Compound, System, Theory, Remark, Result
Fd-3m Ge with [Ti_Ge] = 1.4×10²¹ cm⁻³ (3.12% of lattice sites), "periodic array of neutral dopants, at the undoped r2SCAN lattice, no spin-orbit coupling, conduction band edge taken at L", TASK on r²SCAN geometries, not checked against measurements, "ΔE_VBM (doped minus undoped, host cores aligned) -0.298 eV; band-unfolding weight of the VBM state 79 %; Ti contribution to the valence band maximum 16 %; ΔEC on doping (host-core aligned) 0.113 eV; Bloch spectral weight of the CB edge 75 %; Ti character of the CBM 2.5 %"
cubic SrTiO3 (Pm-3m) with a 6.25% Sn fraction on the Ti sublattice (1.0×10²¹ cm⁻³), "periodic array of neutral dopants, at the undoped r2SCAN lattice, no spin-orbit coupling", LAK on r²SCAN geometries, not checked against measurements; forms that distort the whole host were lower, "ΔE_VBM (doped minus undoped, host cores aligned) -0.023 eV; band-unfolding weight of the VBM state 100 %; Sn contribution to the valence band maximum 0.0 %; ΔEC on doping (host-core aligned) 0.056 eV; Bloch spectral weight of the CB edge 75 %; Sn character of the CBM 0.0 %"
cubic ZnS (F-43m) doped with I on 1.56% of the S sites (4.0×10²⁰ cm⁻³), "periodic array of neutral dopants, at the undoped r2SCAN lattice, no spin-orbit coupling", DFT (r2SCAN), not checked against measurements, "ΔE_VBM (doped minus undoped, host cores aligned) -0.012 eV; band-unfolding weight of the VBM state 98 %; I contribution to the valence band maximum 0.7 %; ΔEC on doping (host-core aligned) -0.018 eV; Bloch spectral weight of the CB edge 98 %; I character of the CBM 0.4 %"
rhombohedral (R3m) InGaZnO4 in which 4% of the Ga is replaced by Ge ([Ge] = 4.9×10²⁰ cm⁻³), "crystal with Ga and Zn in separate layers, periodic array of neutral dopants, at the undoped r2SCAN lattice, no spin-orbit coupling", TASK on r²SCAN geometries, not checked against measurements, "ΔE_VBM (doped minus undoped, host cores aligned) -0.022 eV; band-unfolding weight of the VBM state 97 %; Ge contribution to the valence band maximum 0.0 %; ΔEC on doping (host-core aligned) -0.084 eV; Bloch spectral weight of the CB edge 99 %; Ge character of the CBM 1.9 %"
SnO2 (P42/mnm) with a substitutional vanadium concentration of 1.1×10²¹ cm⁻³ (4.17% of the tin positions), "periodic array of neutral dopants, at the undoped r2SCAN lattice, no spin-orbit coupling", HSE06 on r²SCAN geometries, not checked against measurements, "ΔE_VBM (doped minus undoped, host cores aligned) 0.056 eV; band-unfolding weight of the VBM state 97 %; V contribution to the valence band maximum 0.0 %; minority-spin VBM minus majority-spin VBM -0.017 eV; ΔEC on doping (host-core aligned) 0.129 eV; Bloch spectral weight of the CB edge 97 %"
"H_O-doped Zn2SnO4 (P4122) at 6.25% site fraction, 3.1×10²¹ H/cm³", "periodic array of neutral dopants, site beside 3 Zn and 1 Sn, at the undoped r2SCAN lattice, site symmetry 1, no spin-orbit coupling", DFT (r2SCAN), not checked against measurements; its carriers are neither clearly free nor bound, "ΔE_VBM (doped minus undoped, host cores aligned) -0.042 eV; band-unfolding weight of the VBM state 80 %; H contribution to the valence band maximum 0.0 %"
"I-substituted CdTe (F-43m, 1.56% I occupancy on the Te site, 2.3×10²⁰ cm⁻³)", "periodic array of neutral dopants, at the undoped r2SCAN+rVV10 lattice, no spin-orbit coupling", LAK on r²SCAN geometries, not checked against measurements, "ΔE_VBM (doped minus undoped, host cores aligned) -0.021 eV; band-unfolding weight of the VBM state 97 %; I contribution to the valence band maximum 0.2 %; ΔEC on doping (host-core aligned) -0.029 eV; Bloch spectral weight of the CB edge 99 %; I character of the CBM 0.6 %"
"Si-substituted InSb (F-43m, 3.12% Si occupancy on the In site, 4.5×10²⁰ cm⁻³)", "periodic array of neutral dopants, at the undoped r2SCAN+rVV10 lattice, no spin-orbit coupling", HSE06 on r²SCAN geometries, not checked against measurements, "ΔE_VBM (doped minus undoped, host cores aligned) -0.046 eV; band-unfolding weight of the VBM state 98 %; Si contribution to the valence band maximum 0.2 %; ΔEC on doping (host-core aligned) -0.179 eV; Bloch spectral weight of the CB edge 89 %; Si character of the CBM 3.2 %"
"Li-doped ZnTe (F-43m, 6.25% of Zn sites substituted, 1.1×10²¹ cm⁻³)", "periodic array of neutral dopants, at the undoped r2SCAN+rVV10 lattice, no spin-orbit coupling", TASK on r²SCAN geometries, not checked against measurements, "ΔE_VBM (doped minus undoped, host cores aligned) 0.075 eV; band-unfolding weight of the VBM state 98 %; Li contribution to the valence band maximum 0.4 %; ΔEC on doping (host-core aligned) 0.174 eV; Bloch spectral weight of the CB edge 91 %; Li character of the CBM 0.2 %"
"InAlP2 (P-4m2) with S replacing 6.25% of the P atoms, i.e. 1.4×10²¹ S atoms per cm³", "ordered alloy, periodic array of neutral dopants, at the undoped r2SCAN lattice, no spin-orbit coupling", HSE06 on r²SCAN geometries, not checked against measurements, "ΔE_VBM (doped minus undoped, host cores aligned) -0.109 eV; band-unfolding weight of the VBM state 95 %; S contribution to the valence band maximum 1.9 %; ΔEC on doping (host-core aligned) -0.119 eV; Bloch spectral weight of the CB edge 87 %; S character of the CBM 4.7 %"
anatase TiO2 (I41/amd) with a 6.25% Zr fraction on the Ti sublattice (1.8×10²¹ cm⁻³), "periodic array of neutral dopants, at the undoped r2SCAN lattice, no spin-orbit coupling", HSE06 on r²SCAN geometries, not checked against measurements, "ΔE_VBM (doped minus undoped, host cores aligned) -0.031 eV; band-unfolding weight of the VBM state 98 %; Zr contribution to the valence band maximum 0.2 %; ΔEC on doping (host-core aligned) 0.027 eV; Bloch spectral weight of the CB edge 94 %; Zr character of the CBM 1.0 %"
GaN (P63mc) with Sc on 2.78% of the Ga sites (1.2×10²¹ cm⁻³), "periodic array of neutral dopants, at the undoped r2SCAN lattice, no spin-orbit coupling", HSE06 on r²SCAN geometries, not checked against measurements, "ΔE_VBM (doped minus undoped, host cores aligned) -0.052 eV; band-unfolding weight of the VBM state 97 %; Sc contribution to the valence band maximum 0.7 %; ΔEC on doping (host-core aligned) 0.054 eV; Bloch spectral weight of the CB edge 98 %; Sc character of the CBM 0.4 %"
β-Ga2O3 (C2/m) with Lu on 4.17% of the Ga sites (1.6×10²¹ cm⁻³), "periodic array of neutral dopants, site beside 6 O, at the undoped r2SCAN lattice, site symmetry m, no spin-orbit coupling", TASK on r²SCAN geometries, not checked against measurements, "ΔE_VBM (doped minus undoped, host cores aligned) -0.026 eV; band-unfolding weight of the VBM state 97 %; Lu contribution to the valence band maximum 0.2 %; ΔEC on doping (host-core aligned) 0.131 eV; Bloch spectral weight of the CB edge 96 %; Lu character of the CBM 0.9 %"
wurtzite CdSe (P63mc) with Cl on 6.25% of the Se sites (1.1×10²¹ cm⁻³), "periodic array of neutral dopants, at the undoped r2SCAN+rVV10 lattice, no spin-orbit coupling", DFT (r2SCAN), not checked against measurements, "ΔE_VBM (doped minus undoped, host cores aligned) -0.056 eV; band-unfolding weight of the VBM state 86 %; Cl contribution to the valence band maximum 0.3 %; ΔEC on doping (host-core aligned) -0.157 eV; Bloch spectral weight of the CB edge 98 %; Cl character of the CBM 2.2 %"
"Si-doped GaAlAs2 (P-4m2, 3.12% of Al sites substituted, 3.4×10²⁰ cm⁻³)", "ordered alloy, periodic array of neutral dopants, at the undoped r2SCAN lattice, no spin-orbit coupling", DFT (r2SCAN), not checked against measurements, "ΔE_VBM (doped minus undoped, host cores aligned) -0.020 eV; band-unfolding weight of the VBM state 99 %; Si contribution to the valence band maximum 0.1 %; ΔEC on doping (host-core aligned) -0.036 eV; Bloch spectral weight of the CB edge 97 %; Si character of the CBM 0.8 %"
InGaZnO4 (R3m) with Sb on 4% of the In sites (4.9×10²⁰ cm⁻³), "crystal with Ga and Zn in separate layers, periodic array of neutral dopants, at the undoped r2SCAN lattice, no spin-orbit coupling", DFT (r2SCAN), not checked against measurements, "ΔE_VBM (doped minus undoped, host cores aligned) -0.004 eV; band-unfolding weight of the VBM state 100 %; Sb contribution to the valence band maximum 0.0 %"
"Si-doped AlN (P63mc, 2.78% of Al sites substituted, 1.3×10²¹ cm⁻³)", "periodic array of neutral dopants, at the undoped r2SCAN lattice, site symmetry m, no spin-orbit coupling", LAK on r²SCAN geometries, "not checked against measurements; another form is close in energy, and other methods may prefer it", "ΔE_VBM (doped minus undoped, host cores aligned) -0.025 eV; band-unfolding weight of the VBM state 97 %; Si contribution to the valence band maximum 0.2 %; minority-spin VBM minus majority-spin VBM 0.008 eV; ΔEC on doping (host-core aligned) -0.023 eV; Bloch spectral weight of the CB edge 79 %"
"F-substituted anatase TiO2 (I41/amd) ([F] = 9.1×10²⁰ cm⁻³, 1.56% of O sites)", "periodic array of neutral dopants, at the undoped r2SCAN lattice, no spin-orbit coupling", TASK on r²SCAN geometries, not checked against measurements, "ΔE_VBM (doped minus undoped, host cores aligned) -0.050 eV; band-unfolding weight of the VBM state 97 %; F contribution to the valence band maximum 0.1 %; ΔEC on doping (host-core aligned) 0.039 eV; Bloch spectral weight of the CB edge 99 %; F character of the CBM 0.0 %"
AlAs (F-43m) with C on 6.25% of the As sites (1.4×10²¹ cm⁻³), "periodic array of neutral dopants, at the undoped r2SCAN lattice, no spin-orbit coupling", TASK on r²SCAN geometries, not checked against measurements, "ΔE_VBM (doped minus undoped, host cores aligned) 0.137 eV; band-unfolding weight of the VBM state 96 %; C contribution to the valence band maximum 2.9 %; ΔEC on doping (host-core aligned) 0.040 eV; Bloch spectral weight of the CB edge 94 %; C character of the CBM 2.7 %"
"Ge_In-substituted γ-InSe (R3m) at an Ge fraction of 2% on the In site, 3.4×10²⁰ cm⁻³", "bulk layered crystal, periodic array of neutral dopants, site beside 3 Se and 1 In (in its layer's upper half, along z), at the undoped r2SCAN+rVV10 lattice, site symmetry 3m, no spin-orbit coupling", LAK on r²SCAN+rVV10 geometries, "not checked against measurements; another form is close in energy, and other methods may prefer it", "ΔE_VBM (doped minus undoped, host cores aligned) -0.010 eV; band-unfolding weight of the VBM state 100 %; Ge contribution to the valence band maximum 0.3 %; minority-spin VBM minus majority-spin VBM 0.010 eV"
InSb (F-43m) with Be on 3.12% of the In sites (4.5×10²⁰ cm⁻³), "periodic array of neutral dopants, at the undoped r2SCAN+rVV10 lattice, no spin-orbit coupling", TASK on r²SCAN geometries, not checked against measurements, "ΔE_VBM (doped minus undoped, host cores aligned) 0.031 eV; band-unfolding weight of the VBM state 98 %; Be contribution to the valence band maximum 0.2 %; ΔEC on doping (host-core aligned) 0.064 eV; Bloch spectral weight of the CB edge 99 %; Be character of the CBM 1.1 %"
zinc-doped InAlP2 (P-4m2) with [Zn_In] = 1.4×10²¹ cm⁻³ (12.5% of that sublattice), "ordered alloy, periodic array of neutral dopants, at the undoped r2SCAN lattice, no spin-orbit coupling", HSE06 on r²SCAN geometries, not checked against measurements, "ΔE_VBM (doped minus undoped, host cores aligned) 0.138 eV; band-unfolding weight of the VBM state 98 %; Zn contribution to the valence band maximum 3.1 %; ΔEC on doping (host-core aligned) 0.105 eV; Bloch spectral weight of the CB edge 100 %; Zn character of the CBM 2.7 %"
"S-substituted GaSb (F-43m, 1.56% S occupancy on the Sb site, 2.7×10²⁰ cm⁻³)", "periodic array of neutral dopants, at the undoped r2SCAN+rVV10 lattice, no spin-orbit coupling", DFT (r2SCAN), not checked against measurements, "ΔE_VBM (doped minus undoped, host cores aligned) -0.039 eV; band-unfolding weight of the VBM state 97 %; S contribution to the valence band maximum 0.4 %"
"Na-doped ZnTe (F-43m, 6.25% of Zn sites substituted, 1.1×10²¹ cm⁻³)", "periodic array of neutral dopants, at the undoped r2SCAN+rVV10 lattice, no spin-orbit coupling", TASK on r²SCAN geometries, not checked against measurements, "ΔE_VBM (doped minus undoped, host cores aligned) 0.114 eV; band-unfolding weight of the VBM state 94 %; Na contribution to the valence band maximum 0.1 %; ΔEC on doping (host-core aligned) 0.155 eV; Bloch spectral weight of the CB edge 86 %; Na character of the CBM 0.0 %"
AlN (P63mc) with S on 6.25% of the N sites (3.0×10²¹ cm⁻³), "periodic array of neutral dopants, at the undoped r2SCAN lattice, no spin-orbit coupling", LAK on r²SCAN geometries, not checked against measurements, "ΔE_VBM (doped minus undoped, host cores aligned) -0.066 eV; band-unfolding weight of the VBM state 96 %; S contribution to the valence band maximum 6.1 %; minority-spin VBM minus majority-spin VBM 0.026 eV; ΔEC on doping (host-core aligned) -0.060 eV; Bloch spectral weight of the CB edge 51 %"
Zn2SnO4 (P4122) with 6.25% of the Sn atoms replaced by Ti (7.7×10²⁰ cm⁻³), "periodic array of neutral dopants, at the undoped r2SCAN lattice, no spin-orbit coupling", TASK on r²SCAN geometries, not checked against measurements, "ΔE_VBM (doped minus undoped, host cores aligned) -0.003 eV; band-unfolding weight of the VBM state 99 %; Ti contribution to the valence band maximum 0.1 %; ΔEC on doping (host-core aligned) 0.081 eV; Bloch spectral weight of the CB edge 98 %; Ti character of the CBM 0.4 %"
"Sc-substituted InSb (F-43m, 3.12% Sc occupancy on the In site, 4.5×10²⁰ cm⁻³)", "periodic array of neutral dopants, at the undoped r2SCAN+rVV10 lattice, no spin-orbit coupling", TASK on r²SCAN geometries, not checked against measurements, "ΔE_VBM (doped minus undoped, host cores aligned) -0.077 eV; band-unfolding weight of the VBM state 95 %; Sc contribution to the valence band maximum 3.0 %; ΔEC on doping (host-core aligned) 0.103 eV; Bloch spectral weight of the CB edge 92 %; Sc character of the CBM 0.3 %"
Pmc2₁ MgZnO2 with an Si-for-Zn substitution level of 3.12% (6.6×10²⁰ cm⁻³), "ordered alloy, periodic array of neutral dopants, at the undoped r2SCAN lattice, no spin-orbit coupling", LAK on r²SCAN geometries, not checked against measurements, "ΔE_VBM (doped minus undoped, host cores aligned) 0.014 eV; band-unfolding weight of the VBM state 89 %; Si contribution to the valence band maximum 0.0 %; ΔEC on doping (host-core aligned) -0.078 eV; Bloch spectral weight of the CB edge 98 %; Si character of the CBM 0.8 %"
cubic ZnS (F-43m) doped with Cl on 1.56% of the S sites (4.0×10²⁰ cm⁻³), "periodic array of neutral dopants, at the undoped r2SCAN lattice, no spin-orbit coupling", TASK on r²SCAN geometries, not checked against measurements, "ΔE_VBM (doped minus undoped, host cores aligned) -0.023 eV; band-unfolding weight of the VBM state 97 %; Cl contribution to the valence band maximum 0.2 %; ΔEC on doping (host-core aligned) -0.074 eV; Bloch spectral weight of the CB edge 98 %; Cl character of the CBM 1.1 %"
"C-substituted AlAs (F-43m, 3.12% C occupancy on the As site, 6.8×10²⁰ cm⁻³)", "periodic array of neutral dopants, at the undoped r2SCAN lattice, no spin-orbit coupling", DFT (r2SCAN), not checked against measurements, "ΔE_VBM (doped minus undoped, host cores aligned) 0.063 eV; band-unfolding weight of the VBM state 98 %; C contribution to the valence band maximum 1.6 %; ΔEC on doping (host-core aligned) 0.032 eV; Bloch spectral weight of the CB edge 97 %; C character of the CBM 1.3 %"
"Ce-substituted InGaZnO4 (R3m, 11.1% of the In sublattice, 1.4×10²¹ cm⁻³)", "crystal with Ga and Zn in separate layers, periodic array of neutral dopants, at the undoped r2SCAN lattice, no spin-orbit coupling", DFT (r2SCAN), "not checked against measurements; dopant states pin the Fermi level, so the carrier count is an estimate", "ΔE_VBM (doped minus undoped, host cores aligned) 0.005 eV; band-unfolding weight of the VBM state 98 %; Ce contribution to the valence band maximum 0.1 %; minority-spin VBM minus majority-spin VBM 0.001 eV; ΔEC on doping (host-core aligned) 0.150 eV; Bloch spectral weight of the CB edge 93 %"
MgZnO2 (Pmc21) with 6.25% of the Mg sites occupied by Mo (1.3×10²¹ cm⁻³), "ordered alloy, periodic array of neutral dopants, at the undoped r2SCAN lattice, site symmetry 1, no spin-orbit coupling", DFT (r2SCAN), "not checked against measurements; another form is close in energy, and other methods may prefer it", "ΔE_VBM (doped minus undoped, host cores aligned) -0.064 eV; band-unfolding weight of the VBM state 90 %; Mo contribution to the valence band maximum 0.5 %; minority-spin VBM minus majority-spin VBM 0.021 eV; ΔEC on doping (host-core aligned) -0.134 eV; Bloch spectral weight of the CB edge 78 %"